| Crystal | Space group | System | measured | Functional | Remark | Result |
|---|---|---|---|---|---|---|
| Cr3WTi2C6 | C2/m | -4.5% uniaxial strain along [010], other dimensions held | - | DFT (PBEsol) | - | net magnetic moment 0.00 μB/atom |
| scandium antimonide (ScSb) | P6_3/mmc | starting prototype: NiAs | - | SevenNet-0 (machine-learned potential) | - | shear modulus (Hill average) 16.49 GPa; Young's modulus (Hill average) 45.07 GPa; energy relative to the rocksalt structure 4.00 meV/atom; Poisson's ratio (Hill average) 0.367; longitudinal speed of sound in a polycrystal 3.818 km/s; transverse speed of sound in a polycrystal 1.751 km/s |
| Ag2Bi2ZrO4Se2 | I4/mmm | -1.5% biaxial strain parallel to (001) | - | DFT (PBEsol) | - | mean electron effective mass 0.24 m_e |
| PNi2GaO6 | R3 | - | - | DFT (PBEsol) | - | volume 8.9 Å³/atom |
| Fe2MnPd intermetallic | Fm-3m | at 10 GPa | - | r2SCAN meta-GGA | - | net magnetic moment 2.46 μB/atom |
| Ba2PbS3 | P-3m1 | - | - | PBEsol+D3(BJ) | - | elastic constant C33 80.91 GPa; elastic constant C44 47.40 GPa; Poisson's ratio (Hill average) 0.287; longitudinal speed of sound in a polycrystal 4.186 km/s; transverse speed of sound in a polycrystal 2.289 km/s; elastic Debye temperature 247.5 K |
| molybdenum vanadium telluride (MoVTe4) | P-3m1 | - | - | r2SCAN+rVV10 | - | largest spin moment on one atom 1.215 μB |
| CrCo4Ga3 intermetallic | P4/mmm | at 16 GPa | CoCr0.25Ga0.75 (alloy) at ambient pressure: saturation moment per atom = 0.35 μB (0 K, quenched, bulk magnetic measurements) | HSE06 hybrid DFT | - | net magnetic moment 0.61 μB/atom |
| ordered SnS1.5Te0.5 | P3m1 | [1-100] axis strained by +3%, remaining dimensions unchanged | - | rMS-RPBEl | - | calculated band gap 0.00 eV |
| MgCd2ZnS4 | P-42m | - | - | AM05 | - | volume 22.9 Å³/atom |
| Sc3GaSe3S3 | R3 | - | - | MACE-MPA-0 (machine-learned potential) | - | formation energy -1.40 eV/atom |
| C11b NbSi2 | I4/mmm | - | - | HSE03 | - | density of states within about 0.2 eV of the Fermi level 0.257 states/eV per atom; mean Fermi velocity 8.141 10⁵ m/s |
| manganese vanadium boride (MnVB6) | Cm | - | - | SOGGA | - | net magnetic moment 0.09 μB/atom |
| MnNi4Au intermetallic | P-1 | - | - | HSE06 hybrid DFT | not the ground state | calculated band gap 0.00 eV |
| InAl2GaP3Sb | Ima2 | - | - | HSE06 hybrid DFT | - | energy relative to the Pm order -5.062 meV/atom |
| scandium silicide (ScSi2) | Fm-3m | - | - | r2SCAN-L | - | formation energy 0.14 eV/atom |
| nickel titanium oxide (Ni2Ti3O8) | C2/m | - | - | DFT (PBEsol) | - | net magnetic moment 0.31 μB/atom |
| zinc-blende BN | - | +1% biaxial strain parallel to (111) | unstrained BN (cubic (fcc), F-43m): a = 3.615 Å; unstrained BN (cubic, F-43m): density = 3.48 g/cm³ (theoretical full density) | DFT (PBEsol) | - | lattice constant a 3.630 Å; density 3.447 g/cm³; mean distance to the nearest neighbour 1.561 Å; shortest distance from N to its first shell of neighbours 1.561 Å; longest distance from N to its first shell of neighbours 1.575 Å; strain normal to the (111) plane -0.164 % |
| cadmium mercury beryllium selenide (CdHg3BeSe5) | Imm2 | - | - | r2SCAN meta-GGA | - | density 6.967 g/cm³; mean distance to the nearest neighbour 2.559 Å; lattice constant a 4.161 Å; lattice constant b 4.161 Å; lattice constant c 30.78 Å; mean distance from the Be site to its 4 nearest neighbours 2.345 Å |
| Ga2BNAs2 | P3m1 | - | - | PET-OMat-S (machine-learned potential) | - | lowest optical phonon at the zone centre (negative if imaginary) 47.67 cm⁻¹ |
| cobalt molybdenum silicide (CoMo2Si2) | C2/m | using the CoTi2Si2 cell parameters | - | TM | - | density of states within about 0.2 eV of the Fermi level 0.868 states/eV per atom |
| Ga7PAs4Sb2 | R3m | - | - | HSE06 hybrid DFT | - | calculated band gap 0.26 eV |
| La3RuGa2Zn3 | P-62m | - | - | r2SCAN meta-GGA | - | bulk modulus 56 GPa |
| Ta4RhNi intermetallic | I422 | - | - | DFT (PBEsol) | - | lowest optical phonon at the zone centre (negative if imaginary) 91.11 cm⁻¹ |
| lithium cobalt oxide (Li4Co7O16) | P2_1 | - | - | r2SCAN meta-GGA | - | bulk modulus 120 GPa |
| Zr6SiP2 | P-62m | - | - | DFT (PBEsol) | - | density of states within about 0.2 eV of the Fermi level 0.338 states/eV per atom; shear modulus (Hill average) 78.58 GPa; Young's modulus (Hill average) 199.7 GPa; elastic constant C11 248.0 GPa; elastic constant C12 106.5 GPa; elastic constant C13 92.98 GPa |
| InB3N3P | Amm2 | - | - | HSE06 hybrid DFT | doubtful: it includes the strain energy of another functional's geometry | formation energy -0.30 eV/atom |
| KLiCd3O4 | Cm | - | - | DFT (PBEsol) | - | volume 15.0 Å³/atom |
| InSeCl | Pmmn | using the ScSeCl cell parameters | - | rev-vdW-DF2 | - | onset of strong absorption (10 per μm) 2.418 eV; reflectance at 589 nm 28.09 %; refractive index at 589 nm 3.241; extinction coefficient at 589 nm 0.204; refractive index at 193 nm 1.934; extinction coefficient at 193 nm 1.921 |
| strontium ruthenium rhodium oxide (Sr2RuRhO6) | R-3 | - | - | r2SCAN meta-GGA | - | net magnetic moment 0.30 μB/atom |
| TiMoIr4Ag2 | P-4m2 | - | - | SevenNet-0 (machine-learned potential) | - | bulk modulus 239 GPa |
| C6Cl2N2S4 | P2_1/c | - | - | DD-PBE0 | - | calculated smallest direct gap 2.129 eV |